compound, space group, system, method, remark, result, measured
MgZn4Se2Te3, R3m, -1% uniaxial strain along [1-100], PBEsol, -, "energy relative to the unstrained cell 0.507 meV/atom; uniaxial stress, positive in tension -0.609 GPa", -
LiSr2AgO4, P4/mmm, -, r2SCAN+D4, without LO-TO splitting, highest zone-center phonon frequency 589 cm-1, -
Nb3V2, Fmmm, -, LDA, -, computed band gap 0.00 eV, -
ScCo2Sn, Fm-3m, +1.5% biaxial strain in the (001) plane, r2SCAN, -, net magnetic moment 0.30 μB/atom, unstrained ScCo2Sn (Fm-3m): saturation moment per atom 0.255 μB (at 4.2 or 5 K)
MgZrPtAg, F-43m, -, r2SCAN, -, formation energy -0.62 eV/atom, -
Li3BiTe4, Cmmm, -, PET-OMAD-S (machine-learned potential), -, bulk modulus 38 GPa, -
LaCo2SiGe, I4mm, -, PET-OMat-S (machine-learned potential), -, bulk modulus 107 GPa, -
ordered Ba0.5Sr2.5SiO5, Fmm2, -, r2SCAN, -, mean electron effective mass 0.44 m_e, -
BaCa4Cd, P4/mmm, -, LDA, -, volume 36.2 Å³/atom, -
VIr3Al2, P4/mmm, -, HISS, -, volume 13.2 Å³/atom, -
YLuO2H2, P-4m2, -, MS1, -, mean electron effective mass 0.76 m_e, -
CaPdAg4, F-43m, +1% biaxial strain in the (111) plane, r2SCAN, -, lattice constant a 7.753 Å; density 8.241 g/cm³; mean distance to the nearest neighbour 2.873 Å; shortest distance from Ca to its first shell of neighbours 3.205 Å; longest distance from Ca to its first shell of neighbours 3.370 Å; strain normal to the (111) plane -0.904 %, -
Sr2AuO2Br, R-3m, -, r2SCAN+D3(BJ), -, formation energy -2.29 eV/atom, -
Cu2PbGe3As6, P1, -, optB86b-vdW, doubtful: it includes the strain energy of another functional's geometry, formation energy 0.05 eV/atom, -
Na2ZrF6, P-31m, -, PBEsol, -, bulk modulus 43 GPa, -
MoCr7, I4/mmm, -2% biaxial strain in the (001) plane, HSE06, -, lowest optical phonon at the zone centre (negative if imaginary) -53.64 cm⁻¹, -